DFT results

4H-SiC, Au on the Si site, 4H polytype, charge +1, spin 1, on the hexagonal site of Si, about Cs symmetry, nucleus: Si with 4 C at 1.86 to 1.89 Å, 3.78 Å from the atom with the most spin, mean of 2 alike by DD-PBE0 on HSE06 geometries (remark: the ground state is unsure; the isotropic part lacks core polarization) → ²⁹Si isotropic hyperfine coupling constant 8.79 MHz, axial component b of the ²⁹Si hyperfine tensor (A∥ = a + 2b) -0.19 MHz